DFT results

With GGA-PBE, we obtain for Li2ZrN2 [P-3m1, No. 164] a calculated E_gap of 1.72 eV.
With GGA-PBE, we obtain for ZnSiCl6 [P3] a calculated E_gap of 1.76 eV.
Calculations on Ba3B6Ge2O16 [P-1] (+2% biaxial strain in the (001) plane) with GGA-PBEsol yield a calculated E_gap of 4.21 eV.
Experimentally, Sb2O3 (senarmontite, Fd-3m) has a band gap of 4.2 eV. With HSE03, we obtain for Sb2O3 [Fdd2] a calculated E_gap of 4.24 eV.
Calculations on LuTaO4 [P2/c] with GGA-PBEsol yield a calculated E_gap of 4.24 eV.
With HSE06@PBE, we obtain for Ca3BN3 [P4/mmm, No. 123] (+2.25% uniaxial strain along [100]) a calculated E_gap of 1.52 eV.
Calculations on InScO3 [P63/mmc] with GW (G0W0@PBE) yield a calculated E_gap of 3.35 eV.
With GGA-PBE, we obtain for SbNbBi2Br2 [P-6m2] a calculated E_gap of 0.00 eV.